DFT results

According to rev-vdW-DF2, trigonal Sc2Ge2S5 (space group P-3m1, No. 164) has a volume of 20.6 Å³/atom.

According to GGA-PBEsol, orthorhombic GeSc2SeS3 (space group Imm2, No. 44) has a volume of 20.6 Å³/atom.